Within HSE06, Co5NiAl2 (I4/mmm) is found to have a bulk modulus K of 155 GPa.
NaCd2GaSe4 (Pmn2_1) was studied in MACE-MPA-0+D3(BJ) (machine-learned potential), where its E_form equals -0.7 eV/atom.
Within PBEsol, In6P4SbAs (Cm) is found to have an E_form of -0.2 eV/atom.
Within PBEsol, LuBiO3 (R-3) is found to have a cell volume per atom of 15 Å^3/atom.